First-principles data

Au5PdSn6 (P-3m1) by SevenNet-0 (machine-learned potential) (remark: without LO-TO splitting) → highest phonon wavenumber at q = 0 (without LO–TO splitting) 130 cm⁻¹